DFT results

W7In8Se14S8 in P-6, hexagonal by DFT-HSE06 → theoretical band gap 0.88 eV
Cr2AgF7 in C2/c, monoclinic by DFT-r2SCAN → average volume per atom 12.6 Å^3/atom
GaTeI in Pnma, orthorhombic by r²SCAN+rVV10 → bulk modulus B_0 19 GPa
AlNdSrGeO6 in I-4, tetragonal by DFT-r2SCAN (remark: 4f levels left out) → theoretical band gap 4.39 eV
α-copper metavanadate(101) by r²SCAN+U+rVV10 → valence band maximum below the vacuum level 8.35 eV
NbRb3TeS3 in P1, triclinic by DD-RSH-CAM with spin-orbit coupling → theoretical band gap 3.43 eV
W3AlScO12 in P2_13, cubic by DFT-r2SCAN → magnetic moment per atom 0.00 μB per atom
BeMgSi2N4 in Pc, monoclinic by DFT-HSE06 → theoretical smallest direct gap 6.66 eV